Simulation summary

Task: estimate the SevenNet-0 (machine-learned potential) result for RbLi2TeF (space group P4/mmm).
Answer: ΔE<sub>f</sub> -1.4 eV atom⁻¹

Task: estimate the r2SCAN result for KCuCl<sub>2</sub> (space group I-42d).
Answer: unit cell dimension a 7.116 Å, c 7.574 Å, mass density 3.006 g/cc, mean nearest-neighbor separation 2.529 Å, distance from chlorine to the closest atom in its first coordination shell 2.331 Å and distance from Cl to its farthest first-shell neighbor 2.331 Å

Task: estimate the HSE06 result for aluminum niobate (space group Cmmm) (+1.5% uniaxial strain along [100]).
Answer: distance from Nb to its farthest first-shell neighbor 1.977 Å and mean lateral strain ε<sub>lat</sub> -0.121 %

Q: What does r2SCAN+rVV10 give for WZrS<sub>2</sub>Se<sub>2</sub> (space group P3m1)?
A: The calculated bandgap is 0.0 eV.

Q: What does PBEsol give for RhCuAs (space group F-43m)?
A: The C44 is 42.67 GPa, the polarization-averaged intraband plasma energy is 6.870 eV, the ⟨ρλ⟩ (orientational average) is 7.105 10⁻¹⁶ Ω m², the Hill-averaged Poisson ratio is 0.422, the aggregate compressional wave velocity V<sub>P</sub> is 4.733 km s⁻¹ and the transverse sound velocity v<sub>t</sub> of the polycrystalline aggregate is 1.735 km s⁻¹.

Q: What does PBEsol give for GaB<sub>3</sub>Sb<sub>2</sub>As<sub>2</sub> (space group Cm) (+2% uniaxial strain along [010])?
A: The lowest zone-center optical phonon frequency (negative if imaginary) is 20.29 cm-1.

Q: What does r2SCAN give for Ca<sub>2</sub>SiSe<sub>2</sub>S<sub>2</sub> (space group Cc)?
A: The electron effective mass m* is 0.64 m₀.

Q: What does r2SCAN give for GaAl3P3Sb (space group P3m1)?
A: The mean atomic volume is 23 Å^3/atom.

Q: What does v2-sregTM give for Sn<sub>2</sub>Si<sub>2</sub>CGe<sub>3</sub> (space group Amm2) (remark: doubtful: the k-mesh, or the interpolation on it, may be too coarse)?
A: The electronic density of states near the Fermi level (within about 0.2 eV) is 0.129 states/eV per atom.

Q: What does LC-ωPBE give for Ba<sub>2</sub>AuP (space group Fm-3m)?
A: The calculated min. direct gap is 5.393 eV.

Task: estimate the MACE-MPA-0 (machine-learned potential) result for Ca<sub>2</sub>CdO<sub>3</sub> (space group Immm).
Answer: ΔE<sub>f</sub> -2.2 eV atom⁻¹

Q: What does HSE06+D3(BJ) give for VZnSe2 (space group P-4m2)?
A: The magnetic moment per atom is 0.0 μB per atom.

Task: estimate the HSE06 result for KLa<sub>2</sub>NbO<sub>6</sub> (space group C2/m) (-1.5% biaxial strain in the (010) plane).
Answer: mean atomic volume 15 Å^3/atom

Task: estimate the PBEsol result for Pb<sub>3</sub>Sn<sub>3</sub>S<sub>2</sub>Se<sub>4</sub> (space group P-3m1) (remark: without LO-TO splitting).
Answer: maximum zone-center phonon frequency (no LO-TO splitting) 225 cm-1

Q: What does HSE06 give for Ba1 P2 Sr1 Zn1 (space group Cmc21, No. 36)?
A: The calculated min. direct gap is 1.487 eV and the hole effective mass (harmonic mean over directions) is 0.377 m₀.

Task: estimate the HSE06 result for BaCe2Se3 (space group P-3m1).
Answer: magnetic moment per atom 0.5 μB per atom

Task: estimate the HSE06 result for Zn<sub>5</sub>Sn<sub>3</sub>Se<sub>8</sub> (space group R-3m).
Answer: electronic density of states near the Fermi level (within about 0.4 eV) 0.108 states/eV per atom

Task: estimate the PBEsol result for 1T-platinum ditelluride (-0.5% uniaxial strain along [11-20]) (remark: without LO-TO splitting).
Answer: maximum zone-center phonon frequency (no LO-TO splitting) 171 cm-1

Task: estimate the PBEsol result for Ca<sub>3</sub>MgO (space group Pm-3m) (remark: without LO-TO splitting).
Answer: maximum zone-center phonon frequency (no LO-TO splitting) 254 cm-1

Task: estimate the r2SCAN result for CaZn<sub>2</sub>SeO<sub>6</sub> (space group R3).
Answer: electron effective mass m* 0.36 m₀

Task: estimate the HISS result for Cd2HgCu2S5 (space group R3m).
Answer: mean atomic volume 22 Å^3/atom

Task: estimate the HSE06 result for Mg<sub>3</sub>CdAs<sub>8</sub> (space group C222).
Answer: calculated bandgap 1.6 eV

Q: What does r2SCAN+rVV10 give for lead metatantalate (space group P4/mmm) (+2.25% uniaxial strain along [001], other dimensions held)?
A: The E(ε) − E(0) is 7.996 meV/atom and the stress along the uniaxial loading direction (positive for tension) is 7.862 GPa.

Task: estimate the MACE-MPA-0 (machine-learned potential) result for VAu<sub>4</sub> (space group I4/mmm) (remark: without LO-TO splitting).
Answer: maximum zone-center phonon frequency (no LO-TO splitting) 206 cm-1

Q: What does PBEsol give for SrAgTeCl (space group P4/nmm)?
A: The static relative permittivity is 15.

Task: estimate the HSE06 result for NbVN<sub>2</sub> (space group Pmm2) (3 + 3 superlattice).
Answer: ΔE<sub>f</sub> -1.2 eV atom⁻¹

Q: What does HSE06 give for TiIr (space group Cmcm)?
A: The Debye temperature from elastic wave velocities is 380.1 K.

Task: estimate the HSE06 result for MgP<sub>4</sub>O<sub>8</sub> (space group P-1).
Answer: lowest zone-center optical phonon frequency (negative if imaginary) -513.5 cm-1

Task: estimate the SevenNet-l3i5 (machine-learned potential) result for RbMgAuSe<sub>2</sub> (space group P2/c).
Answer: lowest zone-center optical phonon frequency (negative if imaginary) 15.65 cm-1

Task: estimate the HSE06 result for Hg<sub>3</sub>MgS<sub>2</sub>Se<sub>2</sub> (space group Cmm2).
Answer: calculated bandgap 1.0 eV

Task: estimate the PET-OMAD-S (machine-learned potential) result for Cu<sub>3</sub>AsS<sub>4</sub> (space group P-43m) (+2.4% biaxial strain in the (001) plane).
Answer: E(ε) − E(0) 4.679 meV/atom and average in-plane normal stress (+ tensile, − compressive) 1.742 GPa

Q: What does r2SCAN-L give for Au<sub>2</sub>AgCuIn<sub>2</sub> (space group C2) (remark: doubtful: it includes the strain energy of another functional's geometry)?
A: The ΔE<sub>f</sub> is 0.0 eV atom⁻¹.